DFT results

1. bixbyite In2O3 (Ia-3), La on In's site, C2-symmetric In site, charge +2, no free-carrier scattering, 1e20 defects/cm³: r²SCAN + T-matrix and Boltzmann transport (remark: this method missed its lab check on dopants that give free carriers; rough, as an atom is too loosely held to be harmonic) average defect scattering rate of 0.5 THz phonons from mass contrast alone 0.00070 ns⁻¹, average defect scattering rate of 1 THz phonons from mass contrast alone 0.012 ns⁻¹, average defect scattering rate of 1.5 THz phonons from mass contrast alone 0.066 ns⁻¹, average defect scattering rate of 2 THz phonons from mass contrast alone 0.26 ns⁻¹, average defect scattering rate of 3 THz phonons from mass contrast alone 2.2 ns⁻¹, average defect scattering rate of 4 THz phonons from mass contrast alone 4.7 ns⁻¹
2. rhombohedral ZnInGaO₄ (R3m), germanium-for-zinc substitution (Ge_Zn), ordered approximant, net defect charge +2 e, 1×10²⁶ defects/m³, e-ph scattering omitted: PBEsol (partly with r²SCAN force constants) + T-matrix and Boltzmann transport (remark: the same calculation in r2SCAN missed its lab check on dopants that give free carriers; the real, disordered material conducts heat much less well) average defect scattering rate of 1.5 THz phonons from mass contrast alone 0.0083 ns⁻¹
3. 3C-SiC, indium-for-carbon substitution (In_C), q = +1, S = 2/2, without phonon–carrier scattering, n_def = 1×10²⁰ cm⁻³: HSE06 (partly with r²SCAN force constants) + T-matrix and Boltzmann transport (remark: the same calculation in r2SCAN missed its lab check on dopants that give free carriers; leaves out scattering by the defect's spin or reorientation; rough, as its electronic state depends on the k-points) average defect scattering rate of 2 THz phonons from mass contrast alone 1.1 ns⁻¹, average defect scattering rate of 3 THz phonons from mass contrast alone 9.2 ns⁻¹, average defect scattering rate of 4 THz phonons from mass contrast alone 67 ns⁻¹, average defect scattering rate of 6 THz phonons from mass contrast alone 320 ns⁻¹, average defect scattering rate of 8 THz phonons from mass contrast alone 85 ns⁻¹, average defect scattering rate of 12 THz phonons from mass contrast alone 71 ns⁻¹
4. cubic diamond (C), substitutional bismuth (Bi_C), 1 × 10²⁰ cm⁻³ neutral defects, each with 1 unpaired spin: HSE06 (partly with r²SCAN force constants) + T-matrix and Boltzmann transport (remark: the same calculation in r2SCAN missed its lab check; leaves out scattering by the defect's spin or reorientation; from a small supercell, whose images affect the defect strongly) average defect scattering rate of 4 THz phonons from mass contrast alone 39 ns⁻¹, average defect scattering rate of 6 THz phonons from mass contrast alone 1600 ns⁻¹, average defect scattering rate of 8 THz phonons from mass contrast alone 200 ns⁻¹, average defect scattering rate of 12 THz phonons from mass contrast alone 73 ns⁻¹, average defect scattering rate of 16 THz phonons from mass contrast alone 54 ns⁻¹, average defect scattering rate of 24 THz phonons from mass contrast alone 75 ns⁻¹
5. wurtzite ZnO (P63mc), Cr on Zn's site, charge +1, 3 unpaired electrons, no free-carrier scattering, 1e20 defects/cm³: PBEsol (partly with r²SCAN force constants) + T-matrix and Boltzmann transport (remark: the same calculation in r2SCAN missed its lab check on dopants that give free carriers; leaves out scattering by the defect's spin or reorientation; the force constants are rough; sensitive to a small gap between the defect's levels) average defect scattering rate of 1.5 THz phonons from mass contrast alone 0.042 ns⁻¹, average defect scattering rate of 2 THz phonons from mass contrast alone 0.15 ns⁻¹, average defect scattering rate of 3 THz phonons from mass contrast alone 2.0 ns⁻¹, average defect scattering rate of 4 THz phonons from mass contrast alone 3.9 ns⁻¹
6. zinc-blende GeSi (F-43m), Cr on Ge's site, ordered model, charge -1, 3 unpaired electrons, no free-carrier scattering, 1e20 defects/cm³: HSE06 (partly with r²SCAN force constants) + T-matrix and Boltzmann transport (remark: the same calculation in r2SCAN missed its lab check on dopants that give free carriers; leaves out scattering by the defect's spin or reorientation; rough, as its electronic state depends on the k-points; the real, disordered material conducts heat much less well; rough, as an atom is too loosely held to be harmonic) average defect scattering rate of 0.5 THz phonons from mass contrast alone 0.00076 ns⁻¹, average defect scattering rate of 1 THz phonons from mass contrast alone 0.013 ns⁻¹, average defect scattering rate of 1.5 THz phonons from mass contrast alone 0.071 ns⁻¹, average defect scattering rate of 2 THz phonons from mass contrast alone 0.28 ns⁻¹, average defect scattering rate of 3 THz phonons from mass contrast alone 3.6 ns⁻¹, average defect scattering rate of 4 THz phonons from mass contrast alone 10 ns⁻¹
7. tetragonal rutile SnO₂, arsenic-for-oxygen substitution (As_O), 1×10²⁰ cm⁻³ defects in the +5 charge state, As displaced on relaxation into an interstitial–vacancy-like pair, without phonon–carrier scattering: r²SCAN + T-matrix and Boltzmann transport (remark: this method missed its lab check on dopants that give free carriers; its structure depends on the supercell's size) average defect scattering rate of 1.5 THz phonons from mass contrast alone 0.22 ns⁻¹, average defect scattering rate of 2 THz phonons from mass contrast alone 0.83 ns⁻¹, average defect scattering rate of 3 THz phonons from mass contrast alone 19 ns⁻¹, average defect scattering rate of 4 THz phonons from mass contrast alone 15 ns⁻¹, average defect scattering rate of 6 THz phonons from mass contrast alone 24 ns⁻¹, average defect scattering rate of 8 THz phonons from mass contrast alone 27 ns⁻¹
8. alpha-Al₂O₃ (R-3c), platinum-for-aluminum substitution (Pt_Al), defect charge -3, Pt in a relaxed off-site position, scattering by free carriers excluded, 1e20 defects per cm³: r²SCAN + T-matrix and Boltzmann transport (remark: this method missed its lab check on dopants that give free carriers) average defect scattering rate of 2 THz phonons from mass contrast alone 5.0 ns⁻¹, average defect scattering rate of 3 THz phonons from mass contrast alone 91 ns⁻¹, average defect scattering rate of 4 THz phonons from mass contrast alone 570 ns⁻¹, average defect scattering rate of 6 THz phonons from mass contrast alone 82 ns⁻¹, average defect scattering rate of 8 THz phonons from mass contrast alone 69 ns⁻¹, average defect scattering rate of 12 THz phonons from mass contrast alone 43 ns⁻¹
9. cubic ZnSe, phosphorus-for-zinc substitution (P_Zn), 1E20 defects/cc, defect charge +1, free-carrier scattering off: PBEsol (partly with r²SCAN force constants) + T-matrix and Boltzmann transport (remark: the same calculation in r2SCAN missed its lab check on dopants that give free carriers; from a small supercell, whose images affect the defect strongly) average defect scattering rate of 0.5 THz phonons from mass contrast alone 0.0054 ns⁻¹, average defect scattering rate of 1 THz phonons from mass contrast alone 0.12 ns⁻¹, average defect scattering rate of 1.5 THz phonons from mass contrast alone 1.1 ns⁻¹, average defect scattering rate of 2 THz phonons from mass contrast alone 8.0 ns⁻¹, average defect scattering rate of 3 THz phonons from mass contrast alone 27 ns⁻¹
10. MgO (Fm-3m), Re on Mg's site, charge -1, no free-carrier scattering, 1e20 defects/cm³: HSE06 (partly with r²SCAN force constants) + T-matrix and Boltzmann transport (remark: the same calculation in r2SCAN missed its lab check on dopants that give free carriers) average defect scattering rate of 2 THz phonons from mass contrast alone 10 ns⁻¹, average defect scattering rate of 3 THz phonons from mass contrast alone 430 ns⁻¹, average defect scattering rate of 4 THz phonons from mass contrast alone 200 ns⁻¹, average defect scattering rate of 6 THz phonons from mass contrast alone 47 ns⁻¹, average defect scattering rate of 8 THz phonons from mass contrast alone 27 ns⁻¹, average defect scattering rate of 12 THz phonons from mass contrast alone 22 ns⁻¹
11. beta-Ga₂O₃, beryllium-for-gallium substitution (Be_Ga), Ga tetrahedral site, q = +1, defect density 1e20 cm⁻³, without phonon–carrier scattering: PBEsol (partly with r²SCAN force constants) + T-matrix and Boltzmann transport (remark: the same calculation in r2SCAN missed its lab check on dopants that give free carriers; the longest shear waves are probably too slow) average defect scattering rate of 1 THz phonons from mass contrast alone 0.065 ns⁻¹